compound; system; method; remark; initial-state oxygen 1s core-electron binding energy minus its mean value in the film without defects [eV]; initial-state oxygen 1s core-electron binding energy minus that of the same atom without the defect [eV]
InGaZnO4 in the amorphous phase; "O atom (bonded to 1 In, 1 Ga and 2 Zn; 3.91 Å from the defect) at interstitial H (charge -1; as a hydroxyl; nearest metals Ga at 2.4 Å, Ga at 2.5 Å, Ga at 2.7 Å, In at 2.8 Å and Ga at 2.9 Å)"; DFT (r2SCAN); "not checked against measurements; a learned potential made the glass; it may ionize in a larger cell; metals trap two of the electrons, and in HSE06 such forms are almost never as stable as charge +1; without the cell's charged background, about 0.2 eV higher per unit of positive charge; with the core hole its sign may differ"; 0.20; 0.08